First-principles data

Crystal; Symmetry; Case; Method; Surface energy σ [J/m^2]
Pb3Se2Te; Immm; (001) surface, 19.8 Å film; PET-OMat-S (machine-learned potential); 0.35